Calculated properties

When LuNiSi [Pnma, no. 62] is calculated with r2SCAN, the net spin moment is 0.00 μB per atom.
We ran r2SCAN on Nb₄VSi₃ [P-31m, no. 162] and found that its mass per unit volume is 6.81 g/cm3, its E_hull (compound itself excluded from the hull) is 59 meV per atom, its cohesive energy of the solid is 6.21 eV atom⁻¹ and its Fermi-level density of states is 0.63 per eV per atom.
When WS₂ doped to 10^20.7 cm⁻³ with niobium and grown at 1100 °C with the anion chemical potential a fraction 0.8 of the way from the anion-poor to the anion-rich limit is calculated with HSE06 defect energies with mass action, the log10 of the free hole concentration p in cm⁻³ is 20.70, the log₁₀ of the solubility C_sol in cm⁻³ is 20.66 and the thermodynamic supersaturation is 0.0325 eV.
We ran r²SCAN+rVV10 on AcOI [P4/nmm, no. 129] and found that its net spin moment is 0.00 μB per atom.
We ran rev-vdW-DF2 on Li₃O(OH) [Ima2, no. 46] and found that its cell volume per atom is 8.4 Å³/atom.
When the (105) surface plane of TbNi₂Si₂ [I4/mmm, no. 139] (without spin polarization) is calculated with r2SCAN, the surface energy γ is 1.78 J/m².
When PbSnO₄ [P2/c, no. 13] is calculated with r²SCAN+rVV10, the formation energy per atom is -1.48 eV atom⁻¹.
We ran r2SCAN on Ba₂ZnO₂Te [P4/mmm, no. 123] and found that its formation energy per atom is -2.13 eV atom⁻¹.
We ran PET-MAD on the (112) surface plane of Dy₂Ni₂Sn [Immm, no. 71] and found that its N₂ dissociation TS energy from a machine-learning potential on structures it optimized is 0.07 eV, its MLIP molecular adsorption energy of N₂ (MLIP-relaxed structures) is -1.14 eV and its MLIP energy of adjacent coadsorbed N₂ fragments (MLIP-relaxed structures) is -1.03 eV.
When LiReNiAl₃ [P4mm, no. 99] is calculated with r²SCAN+rVV10, the cell volume per atom is 13.4 Å³/atom.
We ran r²SCAN+rVV10 on 3R-Ta₂CS₂ [R-3m, no. 166] and found that its net spin moment is 0.00 μB per atom.
When chalcopyrite LiInTe₂ is calculated with an optimally tuned hybrid (PBE-based), the optimally tuned short-range exact-exchange fraction is 35.4 % and the second central moment of the Wannier function used in the tuning procedure is 2.87 Å².
When B1 ThSb is calculated with PBE, the formation energy per atom is -0.91 eV atom⁻¹.
We ran r²SCAN+rVV10 on the (0001) surface plane of Pb₂CdO₃ [P-3, no. 147] and found that its VBM depth below vacuum is 4.50 eV.
When KBe₂F₅ [P321, no. 150] is calculated with r2SCAN, the formation energy per atom is -3.43 eV atom⁻¹.
When the (001) surface plane of ThSiTe [P4/nmm, no. 129] is calculated with r²SCAN+rVV10, the work function Φ is 4.76 eV.